Calculated properties

Calculations on the gas-phase ligand exchange HfI4 + BCl3 → HfClI3 + BCl2I with ωB97X-D3(BJ) yield a length of the newly formed Hf–Cl bond in the first product of 2.31 Å, a Mayer bond order of the first product's new hafnium–chlorine bond of 1.20, a Hf Hirshfeld charge (first product) of 0.45 e, a newly formed B–I bond distance in product 2 of 2.11 Å, a B–I Mayer bond order in the second product (new bond) of 1.32 and a B Hirshfeld charge (product 2) of 0.11 e.

With ωB97X-D3(BJ), we obtain for the protolysis transition state (HfCl4 + (CH3)2NNH2 → Hf(CH3N(CH3)NH)Cl3 + HCl, gas phase) (singlet pathway) a breaking hafnium–chlorine bond distance of 3.12 Å, a Mayer bond order of the breaking Hf–Cl bond of 0.23, a breaking hydrogen–nitrogen bond distance of 1.75 Å, a Mayer bond order of the breaking H–N bond of 0.10, a length of the developing hafnium–nitrogen bond of 2.08 Å and a BO_Mayer(Hf–N) of the forming bond of 1.20.